Calculated properties

tetragonal MoRb₂I₄Br₂ [I4/mmm, #139] was studied in BEEF-vdW, where its density of states N(E) averaged over approximately E_F ± 0.2 eV equals 0.626 states/eV per atom, its spin polarization near the Fermi level equals 99.45 % and its highest spin moment of any atom equals 1.783 μ_B.

Within hybrid DFT (HSE06), Ta4Mo3 [P6/mmm] is found to have a density of states N(E) averaged over approximately E_F ± 0.2 eV of 0.674 states/eV per atom.

Mg2HfTaN4 [P2/m] was studied in DFT-PBEsol, where its density of states N(E) averaged over approximately E_F ± 0.2 eV equals 0.196 states/eV per atom, its G_Hill equals 151.6 GPa, its polycrystalline Young's modulus (Hill) equals 366.9 GPa, its Poisson's ratio (Hill) equals 0.210, its longitudinal sound velocity v_l (polycrystalline) equals 6.759 km s⁻¹ and its transverse wave speed c_T in a polycrystalline solid equals 4.094 km s⁻¹.

cubic AlNiCuMg [F-43m, #216] was studied in DFT (LDA), where its density of states N(E) averaged over approximately E_F ± 0.2 eV equals 0.344 states/eV per atom and its average Fermi velocity equals 8.908 10⁵ m/s.

cubic SnRh₃ [Pm-3m, #221] was studied in DFT-PBEsol, where its density of states N(E) averaged over approximately E_F ± 0.2 eV equals 1.075 states/eV per atom, its average Fermi velocity equals 3.196 10⁵ m/s, its G_Hill equals 70.97 GPa, its polycrystalline Young's modulus (Hill) equals 193.2 GPa, its stiffness matrix element C11 equals 271.3 GPa and its stiffness matrix element C12 equals 211.7 GPa.

cubic PdMoTa₂ [Fm-3m, #225] (using the Hf₂MoPd cell parameters) was studied in hybrid DFT (HSE06), where its density of states N(E) averaged over approximately E_F ± 0.2 eV equals 0.857 states/eV per atom and its average Fermi velocity equals 4.130 10⁵ m/s.

tetragonal CrTi₂Mg [P4/mmm, #123] (using the MgTi₂Mo cell parameters) was studied in LAK, where its density of states N(E) averaged over approximately E_F ± 0.2 eV equals 0.897 states/eV per atom and its average Fermi velocity equals 2.077 10⁵ m/s.

CaMgPd6 [P4/mmm] was studied in DFT (r2SCAN), where its density of states N(E) averaged over approximately E_F ± 0.2 eV equals 0.822 states/eV per atom.

tetragonal NiPdCaP₂ [I-4m2, #119] (uniaxial [001] strain of +3.6%, laterally clamped) was studied in DFT (LDA), where its density of states N(E) averaged over approximately E_F ± 0.2 eV equals 0.482 states/eV per atom.

Within r²SCAN+SOC, monoclinic VWGeSi₃ [Cm, #8] is found to have a density of states N(E) averaged over approximately E_F ± 0.2 eV of 0.314 states/eV per atom.

Within r²SCAN+rVV10, trigonal SnMoW₂C₄ [P3m1, #156] is found to have a density of states N(E) averaged over approximately E_F ± 0.2 eV of 0.337 states/eV per atom.

Within HSE12s, monoclinic AgRh₂La₂ [P2/m, #10] (ε_biax = +1.2% in the (001) plane) is found to have a density of states N(E) averaged over approximately E_F ± 0.2 eV of 0.468 states/eV per atom.